Simulation summary

Task: estimate the PBE result for a sheet of SiGeAsP.
Answer: mixing energy relative to isostructural Ge2AsP and Si2AsP sheets 6.978 meV atom⁻¹